DFT results

* RbScHgBr6 (P312), (11-20) surface, 14.1 Å film: DFT-PBEsol specific surface energy 0.10 J/m²
* rhombohedral AlS2Sn (R-3m), (11-20) slab, 3.5-Å-thick slab: SCAN+rVV10 (remark: doubtful: it includes the strain energy of another functional's geometry) specific surface energy 0.38 J/m²
* Ti2CN (P3m1), V substituting for Ti (site 6 of 6), 1 in 24: DFT (r2SCAN) a 3.024 angstrom, unit-cell parameter c 14.83 angstrom, ⟨d⟩ from the doped site to its 6 NNs 2.131 angstrom, per-atom volume change ΔV/V0 -0.148 %
* monoclinic O8Pb5Sn (P2/m): DFT (r2SCAN) electron effective mass 0.48 mₑ
* orthorhombic AgAu2Sr5 (Fmmm): HSE03 DOS within ~0.4 eV of EF 0.566 states/eV per atom
* rhombohedral ordered In0.25Ga0.75Te0.5Se0.5 (R3m), neutral missing indium atom, 32-atom simulation cell, with respect to the elemental phases: r2SCAN+D3(BJ) formation energy 2.39 eV
* SrCa2Zn2Si2 (R-3m): DFT (r2SCAN) E_form -0.45 eV atom⁻¹
* tetragonal CoNiPdPt (I-4m2), (100) slab, 5.6-Å-thick slab: hybrid DFT (HSE06) magnetization M 1.00 μ_B/atom
* trigonal Cd2Se3Zn (P3m1), (11-20) slab, 8.4-Å-thick slab: DFT (r2SCAN) E_vac − E_CBM 4.07 eV
* tetragonal Cr4GaNiS8 (I-4m2), neutral gallium on the chromium site, 28-atom simulation cell: DFT (r2SCAN) net magnetic moment of the simulation cell (spin only) 23 Bohr magnetons, largest atomic spin magnetic moment 2.864 Bohr magnetons
* orthorhombic ordered Ga0.5Al0.5As0.5Sb0.5 (Pmc2_1), (010) slab, 14.4-Å-thick slab: hybrid DFT (HSE06) E_vac − E_CBM 4.06 eV
* monoclinic ordered In0.75Ga0.25As0.625Sb0.375 (Cm), phosphorus on the antimony site (site 2 of 3), 1 out of 6: HISS calculated largest Eg near the Fermi energy 0.684 eV, calculated HOMO-LUMO energy gap ΔEHL 0.684 eV